- Na3AsS3 [R3c]: DFT (PBEsol) softest optical mode frequency at q = 0 (negative if unstable) 72.62 cm⁻¹, ⟨ε∞⟩ 4.854, direction-averaged n(0) 2.203, extraordinary minus ordinary refractive index -0.096
- BiSb3Se6, free-standing 2D crystal: DFT (PBEsol) ionization potential 5.6 eV
- MnFe2CoNi8 [P4mm]: DFT (r2SCAN) DOS within ~0.4 eV of EF 0.589 states/eV per atom, spin polarization near the Fermi level -49.65 %, maximum spin magnetic moment on a single atom 3.655 μ_B
- Si5P6O25 [R-3], +3.6% biaxial strain parallel to (0001): DFT (PBE) strain perpendicular to the (0001) plane -2.512 %
- GeSc2S2Te2 [I-4m2]: DFT (PBE) volume per atom 25 Å³ per atom
- Ca3Zr2HfO9 [P-3m1]: MACE-MPA-0 (machine-learned potential) (remark: without LO-TO splitting) highest phonon wavenumber at q = 0 (without LO–TO splitting) 857 cm⁻¹
- CdHg2Se3 [P3m1]: DFT (PBE) volume per atom 30 Å³ per atom
- Sc4AlN5 [R-3m], shear strain of +1.2% between the [11-20] and [1-100] directions: DFT (PBE) average nearest-neighbor distance ⟨dNN⟩ 2.200 Å, minimum first-shell coordination distance d_min of N 2.121 Å, longest N–X distance (X = first-shell neighbor) 2.247 Å
- ReMoO6 [P4/mmm], +0.8% biaxial strain parallel to (001): DFT (PBEsol) strain perpendicular to the (001) plane -0.129 %
- Cd2STe [P3m1]: Stillinger-Weber (force field) volume per atom 29 Å³ per atom
- SiO2 [I4_1/amd]: DFT (PBE) softest optical mode frequency at q = 0 (negative if unstable) 332.3 cm⁻¹, ⟨ε∞⟩ 3.265 [lab value: SiO2 (amorphous): electronic permittivity = 2.098 (extrapolated from visible refractive index, refractive index dispersion)]
- Ge5Si [P3m1], +2% biaxial strain in the (0001) plane, other dimensions held: GFN1-xTB (tight binding) (remark: without LO-TO splitting) highest phonon wavenumber at q = 0 (without LO–TO splitting) 291 cm⁻¹
- CsPbFBr2 [P4/mmm], -1.5% [110] uniaxial strain: DFT (PBE) electron effective mass m* 0.26 m_e
- Ti2VS4Se2 [P3m1], -1% biaxial strain parallel to (0001): PBE+D3(BJ) DOS within ~0.2 eV of EF 0.356 states/eV per atom, spin polarization near the Fermi level 11.13 %, maximum spin magnetic moment on a single atom 0.818 μ_B, energy relative to the unstrained structure 1.520 meV per atom, average in-plane stress (tensile positive) -1.196 GPa
- In4P2AsSb [R3m]: DFT (PBE) lattice parameter a 4.368 Å, lattice parameter c 42.99 Å, mass per unit volume 5.033 g cm⁻³, average nearest-neighbor distance ⟨dNN⟩ 2.633 Å
- Nb2Si3C5 [R3m], +1% [0001] uniaxial strain: DFT (PBEsol) ⟨ε⊥⟩ -0.216 %